Computed values

Ru (0001), bare, bis(acetylacetonato)dicarbonylruthenium adsorbed on a full inhibitor layer of acetylacetone (enol) (bound by Hacac → C5H7O2* + ½ H2; 2.5 per nm²), less one molecule per cell,, lateral cell area: 1.57 nm² / r2SCAN+rVV10 / shortest distance from the molecule's O to the surface's Ru: 2.21 Å / shortest distance from the molecule's C to the surface's Ru: 1.92 Å / height of the precursor's Ru above the undisturbed layer's top heavy atom: 0.0 Å / net Bader charge of the adsorbed molecule: -1.22 e